First-principles data

Calculations on InCr2Sc6S3 in C2/m with DFT-LDA (remark: not the ground state) yield a net moment of 0.65 μB per atom.
Calculations on TaNb2N in Cmmm with GGA-PBEsol yield a volume of 14.6 Å³ per atom.
With GGA-PBEsol, we obtain for Al3InSb3As in R3m an elastic constant C44 of 24.31 GPa, a Poisson's ratio (Hill average) of 0.286, a Vickers hardness (empirical estimate) of 4.013 GPa, a longitudinal speed of sound in a polycrystal of 4.398 km/s, a transverse speed of sound in a polycrystal of 2.409 km/s and an elastic Debye temperature of 260.8 K.
Calculations on YLaO2H2 in P-4m2 (1:1 superlattice) with DFT-LDA yield a mean electron mass of 0.59 electron masses.